According to GGA-PBEsol, the (100) surface of MgTi2Pt2 (space group No. 127) (d_slab = 11.3 Å) has a DOS near E_F (about ±0.2 eV) of 1.279 states/eV per atom.
At the HSE level, the (110) surface of KAgC2 (space group No. 123) (d_slab = 14.9 Å) shows a VBM depth below vacuum of 5.88 eV.
At the HLE17 level, a 2D sheet of ZrSnS4 (space group No. 26) (2 ML) shows a VBM depth below vacuum of 8.25 eV.
According to r²SCAN+rVV10, the (001) surface of CrB-type nickel monoboride (d_slab = 10.4 Å) (remark: doubtful: it includes the strain energy of another functional's geometry) has a surface energy per unit area of 3.01 J/m2.
At the HSE level, the neutral point defect V_Al (site 1 of 4) in Al7P2As5 (space group No. 119) (70-atom host supercell) shows a computed maximum bandgap in the neighbourhood of the Fermi energy of 0.977 eV, a computed highest occupied to lowest unoccupied eigenvalue gap of 0.754 eV, a total magnetization of the cell of 3 Bohr magnetons and a highest spin moment of any atom of 0.332 Bohr magnetons.
According to GGA-PBEsol, the point defect Ce_Nb in niobium monoxide (space group No. 221) (substitution level 1/12) has a substitutional energy of 0.32 eV.
At the r²SCAN level, the point defect Na_Si in zinc silicate phase II (substitution level 1/6) shows a length of lattice vector a of 7.008 Å, a c of 6.673 Å, an average bond length at the dopant site (4 nearest neighbors) of 2.140 Å and a volume change per atom of 3.475 %.
At the HSE06@PBE level, the (11-20) surface of SnGeSeTe (space group No. 160) (d_slab = 8.4 Å) shows a VBM depth below vacuum of 5.04 eV.
At the GGA-PBEsol level, the point defect Hg_Zn (site 5 of 5) in CdZn5Se4Te2 (space group No. 8) (substitution level 1/15) shows a substitutional energy of 0.88 eV.
According to r²SCAN, the neutral point defect Cd_Zr in ZrCd (space group No. 129) (36-atom host supercell) has a DOS near E_F (about ±0.4 eV) of 0.676 states/eV per atom.
At the SOGGA11 level, the point defect Sn_Sb (site 2 of 4) in In4AlAsSb4 (space group No. 44) (substitution level 1/12) (remark: doubtful: it includes the strain energy of another functional's geometry) shows a substitutional energy of 0.56 eV.
According to GGA-PBEsol, the (11-20) surface of CrMoCN (space group P3m1) (5.6 Å film) has a WF of 4.25 eV.
At the r²SCAN level, the (110) surface of Sr4ZnIn3 (space group No. 123) (d_slab = 5.6 Å) shows an average nearest-neighbor distance of 3.322 Å, a geometric slab thickness excluding atomic radii of 3.306 Å and a minimum interatomic distance of 3.172 Å.
At the optB88-vdW level, W substituting for Cu in Cu3Sn (space group P63/mmc) (1 in 18) (remark: doubtful: it includes the strain energy of another functional's geometry) shows a substitutional energy of 1.96 eV.
According to LDA, the neutral point defect V_Zr (next to 4 Cu and 3 P) in Zr2CuP (space group No. 38) (28-atom host supercell) has a DOS near E_F (about ±0.4 eV) of 0.689 states/eV per atom.
According to HSE, the point defect Tl_In in bismuth indate (space group No. 161) (substitution level 1/8) has a substitutional energy of 2.67 eV.
At the GGA-PBEsol level, the point defect Al_Zn (site 2 of 2) in Hf2Zn3Ga (space group No. 69) (substitution level 1/18) shows a substitutional energy of -0.27 eV.
At the OFR2 level, Mg3Y3PdGa2 (space group No. 157) shows a DOS near E_F (about ±0.4 eV) of 0.717 states/eV per atom.
According to SG4, Nb5Cu (space group No. 123) has a DOS near E_F (about ±0.2 eV) of 1.022 states/eV per atom.
According to GGA-PBEsol, the neutral point defect V_Mo in MgSc2MoO6 (space group No. 146) (40-site supercell, all Δμ = 0 relative to the elemental phases) has a formation enthalpy of 0.75 eV.
According to r²SCAN, Y2RuFe3 (space group No. 194) has a total magnetic moment per atom of 1.14 μB/atom.
According to r²SCAN, the (11-20) surface of Pd2AsTe (space group No. 187) (d_slab = 4.0 Å) has a WF of 4.73 eV.
At the PET-OMAD-S (machine-learned potential) level, the (101) surface of Nb4ZnSi (space group P4/mcc) (5.9 Å film) shows a surface energy per unit area of 2.36 J/m2.
According to BEEF-vdW, the (001) surface of CuAu2Te4 (space group No. 12) (d_slab = 12.1 Å) has a WF of 4.83 eV.
According to rVV10, the point defect Ge_C (site 1 of 8) in W2MoSi5C8 (space group No. 160) (12.5% Ge substitution) has a DOS near E_F (about ±0.4 eV) of 0.401 states/eV per atom.
According to r²SCAN, Sc4BBi2 (space group No. 139) has a length of lattice vector a of 4.606 Å and a c of 15.10 Å.
At the DD-RSH-CAM level, NaAg2InCl6 (space group No. 146) shows a computed maximum bandgap in the neighbourhood of the Fermi energy of 5.198 eV and a computed highest occupied to lowest unoccupied eigenvalue gap of 5.198 eV.
According to HSEsol, the point defect Zn_Si (site 3 of 3) in ordered PdGe0.25Si0.75 (space group No. 6) (substitution level 1/12) has a DOS near E_F (about ±0.4 eV) of 0.210 states/eV per atom.
At the rVV10 level, the point defect Te_Se (site 2 of 4) in 4Hc-tantalum diselenide (substitution level 1/24) shows a DOS near E_F (about ±0.4 eV) of 0.694 states/eV per atom.
At the CHGNet 0.3.0 (machine-learned potential) level, BaVAs2O8 (space group No. 12) (remark: without LO-TO splitting) shows a top zone-centre optical mode of 831 cm^-1.
According to GGA-PBEsol, Sc2Zr2Fe2Si3Ge (space group Cm) has an E_f of -0.84 eV atom⁻¹.
According to mBJ, In2SnSiO6 (space group No. 157) has a directional harmonic mean hole mass ⟨1/m_h*⟩⁻¹ of 1.156 m_0.